DFT results

At the HSE06-D3(BJ)//r²SCAN+rVV10 level, the etch step (*NH)3SiF + H(g) → (*NH)2SiF• + *NH2 (H• breaking the Si-N back bond, from the N side; NH in place of three of the site's O neighbours) on α-cristobalite SiO2(101) with 4.9 single silanols per nm² (1.63 nm² cell) (remark: not checked against measurements) shows an E$_{ads}$ before reaction (negative = bound) of 0.03 eV and an E(product) − E(separated reactants) of 0.31 eV. According to r²SCAN+rVV10, GeH$_2$ on an otherwise clean Cu(111) surface (coverage 1.14 per nm², intact) (remark: this method missed its lab check; at best metastable, as a reacted form is lower in r2SCAN+rVV10) has an E$_{ads}$ (negative for stable adsorption) of -2.75 eV.